First-principles data

* RuCu₂O₅ [C2/m]: PBEsol density of states within about 0.4 eV of the Fermi energy 0.582 states/eV per atom
* YPt2Ge [P63/mmc], Al substituting for Pt, 1 in 16: HSE06 density of states within about 0.4 eV of the Fermi energy 0.288 states/eV per atom
* Zr₆IrSn₂ [P-62m], Sn-site In (In_Sn), substituted fraction x = 1/6: MVS density of states within about 0.4 eV of the Fermi energy 0.843 states/eV per atom
* cadmium selenide [Fm-3m], Cd-site Hf (Hf_Cd), dopant: Hf, 3.7%: r²SCAN cell parameter a 5.695 angstrom, average nearest-neighbor distance at the 6-coordinate dopant site 2.711 angstrom, volume change per atom 0.488 %
* ZnC [P6₃/mmc]: OFR2 density of states within about 0.4 eV of the Fermi energy 0.143 states/eV per atom
* YAgAl [P-62m]: PET-MAD-S 1.6 (machine-learned potential) (remark: without LO-TO splitting) ω_max(Γ) 244 cm⁻¹
* Y2C [Fd-3m], (001) surface, 10.2 Å film: r²SCAN E_surf 0.92 J/m^2
* VW7 [P4/mmm], neutral H interstitial, 32-atom cell: HSE06 density of states within about 0.4 eV of the Fermi energy 0.289 states/eV per atom
* GeSbTe₃, Te-site S (S_Te) (next to 1 Ge and 2 Sb) in a sheet, dopant: S, 8.33%: MS0 (remark: doubtful) work function 5.12 eV
* Fr₂NaTlCl₆ [Fm-3m], neutral Na on the Tl site (Na_Tl), supercell of 40 atoms: PBEsol (remark: doubtful: the cell's symmetry or starting geometry may have kept it from a lower structure) M_tot per cell 2 Bohr magnetons, maximum spin magnetic moment on a single atom 0.221 Bohr magnetons
* Sc₃Cu [Pnma], (010) surface, 8.7 Å thin film: r²SCAN E_surf 1.52 J/m^2
* titanium aluminide [Pmma], (010) surface, 13.5 Å thin film: HSE06 work function 4.02 eV